| Compound | Space group | System | Method | Remark | Result |
|---|---|---|---|---|---|
| tetragonal RhZr<sub>8</sub> | No. 139 | on the lattice of Nb8Rh | r²SCAN | - | density of states within about 0.2 eV of the Fermi level 1.129 states/eV per atom |
| rhombohedral InRu<sub>4</sub>Nb<sub>3</sub> | No. 166 | - | rMS-RPBEl | - | density of states within about 0.2 eV of the Fermi level 1.034 states/eV per atom |
| hexagonal Ag<sub>3</sub>Cd | No. 194 | on the lattice of PdAg3 | r²SCAN | - | density of states within about 0.2 eV of the Fermi level 0.233 states/eV per atom |
| tetragonal ZnHg<sub>2</sub>S<sub>2</sub>Se | No. 107 | on the lattice of Cd2ZnS2Se | LDA | - | density of states within about 0.2 eV of the Fermi level 0.338 states/eV per atom |
| trigonal Ti<sub>3</sub>S<sub>4</sub>Te<sub>2</sub> | No. 164 | - | mBEEF | - | density of states within about 0.2 eV of the Fermi level 0.357 states/eV per atom |
| Sc2SbSe | R-3m | - | LDA | - | density of states within about 0.2 eV of the Fermi level 0.478 states/eV per atom; mean Fermi velocity 4.910 10⁵ m/s; shear modulus (Hill average) 49.11 GPa; Young's modulus (Hill average) 123.5 GPa; elastic constant C11 143.2 GPa; elastic constant C12 42.48 GPa |
| trigonal TcCs<sub>2</sub>F<sub>6</sub> | No. 164 | +0.75% shear strain between [1-100] and [0001] | r²SCAN | doubtful: the average over energy may be far from the value at the Fermi level itself, and can even change the other way | density of states within about 0.2 eV of the Fermi level 1.828 states/eV per atom |
| rhombohedral Pt<sub>3</sub>W | No. 166 | - | r²SCAN | - | density of states within about 0.2 eV of the Fermi level 0.726 states/eV per atom; shear modulus (Hill average) 72.30 GPa; Young's modulus (Hill average) 199.6 GPa; elastic constant C11 395.8 GPa; elastic constant C12 283.2 GPa; elastic constant C13 169.6 GPa |
| TiPt3Ag2 | Cmmm | - | BEEF-vdW | - | density of states within about 0.2 eV of the Fermi level 0.456 states/eV per atom |
| Sc2FeGa4Sn2 | I4/mmm | +1.5% biaxial strain in the (001) plane, other dimensions held | OFR2 | doubtful | density of states within about 0.2 eV of the Fermi level 0.261 states/eV per atom |
| tetragonal Cu<sub>2</sub>Ag<sub>2</sub>Co | No. 139 | +2% biaxial strain in the (001) plane, other dimensions held | LDA | - | density of states within about 0.2 eV of the Fermi level 0.814 states/eV per atom; spin polarisation near the Fermi level -63.80 %; largest spin moment on one atom 1.378 μB; orbital moment of the most magnetic element 0.114 μB; energy relative to the unstrained cell 10.86 meV/atom; mean in-plane stress, positive in tension 6.400 GPa |
| tetragonal TiScN<sub>2</sub> | No. 123 | - | HSE06 | - | density of states within about 0.2 eV of the Fermi level 0.200 states/eV per atom; mean Fermi velocity 8.962 10⁵ m/s |